First-principles data

crystal  space group  system  functional  result
RhIn2  P4/mmm  Ru substituting for Rh, 1 in 8  DFT (PBEsol)  substitution energy 0.70 eV
Bi2O2Te  I4/mmm  H substituting for O, 25% H  DFT (PBEsol)  lattice constant a 3.981 Å; lattice constant c 12.48 Å; mean distance from the doped site to its 4 nearest neighbours 2.381 Å; change in volume per atom -0.487 %